Computed values

Compound, Symmetry, System, Theory, Ionization potential [eV]
(10-10) alpha-UO3 surface, P-3m1, 13.0 Å thick film, r²SCAN+D3(BJ), 7.65
Cd5S2Se3, R3m, "(11-20) surface, 8.5 Å film", GGA-PBEsol, 5.81
In2AlAs3, C2, "(100) surface, 12.6 Å film", HSE12, 5.60
LaAuZnAs2, P3m1, "(11-20) surface, 4.3 Å film", HSE, 4.32